1. bare Ru(0001), reaction Ru(dmpd)2 → C14H21Ru* + H* (by C-H scission; Ru(dmpd)2 = bis(2,4-dimethylpentadienyl)ruthenium) at a full inhibitor layer of bis(dimethylamino)dimethylsilane (bound by SiMe2(NMe2)2 → SiC6H17N2* + ½ H2; 1.9 per nm²), less one molecule per cell,, 1.57 nm² cell: r²SCAN+rVV10 (remark: a spectator ligand has slipped on or left its metal; an unconfirmed saddle; the inhibitors move aside, over an unknown barrier) Bader charge of the reacting Ru atom at the transition state 0.13 e, Bader charge of the reacting C atom at the transition state -0.31 e, Bader charge of the reacting H atom at the transition state -0.07 e
2. clean tungsten (110) surface, reaction Ru(dmbd)(CO)3 → Ru(dmbd)(CO)2* + CO* (dissociative adsorption; dmbd = 2,3-dimethylbutadiene), 1.13 nm² supercell: r²SCAN+rVV10 Bader charge of the reacting Ru atom at the transition state 0.55 e, Bader charge of the reacting C atom at the transition state 0.21 e
3. Cu(111) (clean surface), reaction RuO4 → RuO3* + O* at a full inhibitor layer of benzotriazole (bound by benzotriazole → C6H4N3* + ½ H2; 4.7 per nm²), surface cell area 1.48 nm²: r²SCAN+rVV10 (remark: the inhibitors move aside, over an unknown barrier) Bader charge of the reacting Ru atom at the transition state 1.57 e, Bader charge of the reacting O atom at the transition state -1.01 e
4. clean RuO2(110), reaction SiMe3(NMe2) → SiMe3* + NMe2* (dissociative adsorption), 1.18 nm² supercell: r²SCAN+rVV10 (remark: r2SCAN+rVV10's magnetism here may be an artefact) Bader charge of the reacting Ru atom at the transition state 1.78 e, Bader charge of the reacting O atom at the transition state -1.10 e, Bader charge of the reacting Si atom at the transition state 2.93 e, Bader charge of the reacting N atom at the transition state -1.23 e
5. amorphous HfO2 with 6.7 OH per nm², carrying the product of O-H* + RuO4 → O-RuO3(OH)*, reaction RuO3(OH)* + H2 → RuHO2(OH)2*, surface cell area 1.19 nm²: r²SCAN+rVV10 (remark: its electronic state is in doubt; one patch of a glass that a learned potential made; other bonds change too) Bader charge of the reacting Ru atom at the transition state 2.22 e, Bader charge of the reacting O atom at the transition state -0.99 e
6. α-cristobalite SiO2(101) with 4.9 single silanols per nm², reaction O-Ru(EtCp)* + H2 → O-RuH* + EtCpH (co-reactant's ligand exchange; following O-H* + Ru(EtCp)(dmpd) → O-Ru(EtCp)* + Hdmpd; the grafted Ru is bonded to one O and one OH of the surface; dmpd = 2,4-dimethylpentadienyl), 1.63 nm² cell: r²SCAN+rVV10 (remark: the reference surface relaxed to a lower form; the saddle covers only part of the step) Bader charge of the reacting Ru atom at the transition state 0.90 e
7. Mo(110) + (2×1)-O(3-fold hollow) at θ = 1/2, reaction Ru(dmbd)(CO)3 → Ru(dmbd)(CO)2* + CO* (Ru(dmbd)(CO)3 = tricarbonyl(2,3-dimethylbutadiene)ruthenium), surface cell area 1.12 nm²: r²SCAN+rVV10 Bader charge of the reacting Ru atom at the transition state 0.59 e, Bader charge of the reacting C atom at the transition state 0.52 e